First-principles data

| crystal | symmetry | system | functional | remark | result |
|---|---|---|---|---|---|
| BiSb3Se3Te3 | Cm | chlorine-for-selenium substitution (next to 6 Sb), sublattice concentration 1/9 | HSEsol | doubtful | total spin moment ms of the cell 0.499 μB; largest local magnetic moment (spin contribution) 0.044 μB |
| ThCr2Si2-type ScCo2Si2 | - | nickel-for-cobalt substitution, sublattice concentration 1/10 | PBE | - | density of states within about 0.4 eV of the Fermi energy 0.561 states/eV per atom |
| Ti3V2Si3 | P63/mcm | neutral Ti-on-V antisite, 32-atom cell, from the pure elements | LDA | - | formation energy E_f -0.1 eV |
| BiRuO3 | R3c | tin-for-bismuth substitution, sublattice concentration 1/6 | SevenNet-l3i5 (machine-learned potential) | doubtful: it relaxed to a cell whose proportions differ from the given one's by over 8% | substitution energy 0.0 eV |